Crystal  Case  Functional  Work function at a coverage of 7.9 per nm² [eV]  Average Bader charge per adsorbate at a coverage of 7.9 nm⁻² [e]  Work function at a coverage of 9.8 per nm² [eV]  Average Bader charge per adsorbate at a coverage of 9.8 nm⁻² [e]  Work function at a coverage of 11.8 per nm² [eV]  Average Bader charge per adsorbate at a coverage of 11.8 nm⁻² [e]
atomic N adlayer on Ru(0001)  slab area 1.02 × 10⁻¹⁴ cm² per cell  rev-vdW-DF2  6.14  -0.76  6.36  -0.73  6.62  -0.69